We ran GGA-PBEsol on the (010) surface plane of CaAuBiSe3 in P21/m, no. 11 (t_film = 8.1 Å) and found that its CBM depth below vacuum is 3.88 eV.
When the (010) surface plane of ordered Sc0.2In0.8N in Cm, no. 8 (t_film = 3.5 Å) is calculated with optB88-vdW, the CBM depth below vacuum is 3.53 eV.
When the (010) surface plane of La4N2SSe2 in C2/m, no. 12 (t_film = 6.0 Å) is calculated with HSE, the CBM depth below vacuum is 2.94 eV.
We ran HSE on a S substitutional on I (S_{I}) in a sheet of CaTlTeI (on 1 of 9 sublattice sites) (remark: doubtful) and found that its CBM depth below vacuum is 5.69 eV.
When a neutral Al antisite on the Ga site (Al_{Ga}) in a sheet of GaAlSe3 (30-atom simulation cell) is calculated with HSE03 (remark: doubtful), the CBM depth below vacuum is 4.34 eV.
When the (100) surface of In5Cl3I2 in C2/m (19.0 Å film) is calculated with SCAN+rVV10, the CBM depth below vacuum is 3.44 eV.
We ran HSE on a neutral Si-on-Al antisite in a sheet of AlPSiS (48-atom cell) (remark: doubtful) and found that its CBM depth below vacuum is 4.20 eV.
When the (110) surface plane of Sb2OS2 (antimony oxysulfide) in Cmc21, no. 36 (t_film = 7.4 Å) is calculated with HSE, the CBM depth below vacuum is 3.42 eV.
When the (11-20) surface plane of Hf3N4 (trihafnium tetranitride) in R-3m, no. 166 (t_film = 6.8 Å) is calculated with r²SCAN, the CBM depth below vacuum is 2.26 eV.
We ran DFT-LDA on the (100) surface plane of MgHg2Se3 in Imm2, no. 44 (t_film = 10.8 Å) and found that its CBM depth below vacuum is 4.78 eV.
We ran GGA-PBEsol on a (010)-cut slab of AgAlTe2 (silver aluminum ditelluride) (roughly 9 Å in thickness, a {110} face of the cubic parent, outermost tellurium substituted with selenium) and found that its CBM depth below vacuum is 4.33 eV.
When the (010) surface plane of Cs2LiSb in Cmcm, no. 63 (t_film = 21.8 Å) is calculated with GGA-PBEsol, the CBM depth below vacuum is 2.29 eV.
We ran r2SCAN+SOC on the (110) surface plane of ZrNH in F-43m, no. 216 (t_film = 5.3 Å) and found that its CBM depth below vacuum is 3.30 eV.
We ran HSE on the (010) surface plane of Ba5SnS6 in C2/m, no. 12 (t_film = 13.3 Å) and found that its CBM depth below vacuum is 1.06 eV.
When the (010) surface of Ba3MoO6 in C2/m (6.0 Å film) is calculated with GGA-PBEsol, the CBM depth below vacuum is 1.71 eV.
We ran SCAN on the (11-20) surface plane of KIBr2 in R-3m, no. 166 (t_film = 7.9 Å) and found that its CBM depth below vacuum is 3.81 eV.
When a 2D form of ordered Zr0.75Ti0.25S2 is calculated with MS0, the CBM depth below vacuum is 5.43 eV.
We ran DFT-LDA on the (100) surface of Cd3Zn2S5 in Imm2 (7.9 Å film) and found that its CBM depth below vacuum is 4.08 eV.
When the (010) surface plane of Ga2SSe2 in Cm, no. 8 (t_film = 7.5 Å) is calculated with optPBE-vdW, the CBM depth below vacuum is 4.00 eV.
We ran DFT-LDA on the (100) surface of LiCdPSe4 in I-4 (6.2 Å film) and found that its CBM depth below vacuum is 3.90 eV.
We ran HSE on the (110) surface plane of zincblende copper monoiodide (t_film = 12.6 Å) and found that its CBM depth below vacuum is 2.69 eV. Measurements on CuI (F-43m) find an electron affinity of 3 eV.
We ran r2SCAN+rVV10 on a 2D form of PtSnMoS6 in P312, no. 149 (3-layer) and found that its CBM depth below vacuum is 5.77 eV.
When the (100) surface plane of CaAgAsO4 in I-4, no. 82 (t_film = 13.9 Å) is calculated with HSE, the CBM depth below vacuum is 3.56 eV.
We ran r2SCAN+D3(BJ) on the (100) surface of Na2CN2 in C2/m (11.8 Å film) and found that its CBM depth below vacuum is 1.31 eV.
We ran DFT-LDA on the (101) surface plane of t-hafnium(IV) oxide (t_film = 5.8 Å) and found that its CBM depth below vacuum is 2.85 eV. Experiment gives HfO2 (phase not stated) an electron affinity of 2.7 eV.
When the (001) surface plane of InP (indium monophosphide) in P42/mnm, no. 136 (t_film = 14.6 Å) is calculated with r²SCAN, the CBM depth below vacuum is 4.23 eV. Measurements on InP (cubic, F-43m) find an electron affinity of 4.4 eV.
When the (110) surface of MgHgTe2 in I-42d (11.4 Å film) is calculated with GGA-PBEsol, the CBM depth below vacuum is 4.00 eV.
We ran r2SCAN+rVV10 on a sheet of Pb2SBr2 in Cmcm (2 layers) and found that its CBM depth below vacuum is 3.22 eV.
We ran HSE on the (010) surface plane of Sr2GeO4 (strontium orthogermanate) in Fddd, no. 70 (t_film = 10.4 Å) and found that its CBM depth below vacuum is 2.01 eV.
We ran rev-vdW-DF2 on a 2D form of SiAsS in P-1, no. 2 (2-layer) and found that its CBM depth below vacuum is 4.03 eV.
When the (010) surface plane of ordered GeSe0.5Te0.5 in Cm, no. 8 (t_film = 8.1 Å) is calculated with r²SCAN, the CBM depth below vacuum is 4.10 eV.
When the (100) surface of β-TaNO in P21/c (9.8 Å film) is calculated with HSE, the CBM depth below vacuum is 4.89 eV.